Computed values

otherwise H-passivated Si(001)-2×1 surface, reaction Ge2H6(g) → GeH3* + GeH3* (dissociative adsorption) at the two atoms of one dimer (bare Ge and bare Ge), 2.36 nm² simulation cell by r²SCAN+rVV10 -> length of the new Ge-Ge bond in the product (shorter of two) 2.42 Å, length of the new Ge-Ge bond in the product (longer of two) 2.42 Å